Simulation summary

HSE12 run on La2Pt3Sn (space group #194), neutral platinum-site vacancy (V_Pt) (next to 3 Pt), supercell size: 36 atoms finished: DOS near E_F (about ±0.4 eV) = 0.461 states/eV per atom
PBEsol+D3(BJ) run on Ba5O8Pb3 (space group #107) finished: calculated E_gap = 1.9 eV
DFT-PBEsol run on O3SnTa (space group #5), (100) facet, 7.7 Å thick film finished: IP = 5.7 eV
DFT-r2SCAN run on AgHfInS3 (space group #63), (010) facet, 22.5 Å thick film (remark: doubtful: it includes the strain energy of another functional's geometry) finished: surface energy σ = 0.4 J m⁻²
TPSS run on Al2Ti (space group #59) finished: DOS near E_F (about ±0.4 eV) = 0.724 states/eV per atom
GW (G₀W₀@r²SCAN) run on LiMgAs (space group F-43m) finished: calculated E_gap = 2.2 eV
DFT-PBEsol run on CuTe2Ti6 (space group #189) finished: DOS near E_F (about ±0.2 eV) = 0.709 states/eV per atom, modulus of rigidity (Hill average) = 63.80 GPa, Hill Young's modulus E_H = 164.2 GPa, elastic modulus C11 = 224.1 GPa, elastic modulus C12 = 100.8 GPa, elastic modulus C13 = 80.38 GPa
vdW-DF-cx run on SnGeSSe3 (space group C2/m), neutral Sn-on-S antisite, 24-atom cell, from the pure elements (remark: doubtful: it includes the strain energy of another functional's geometry) finished: ΔE_f = 0.7 eV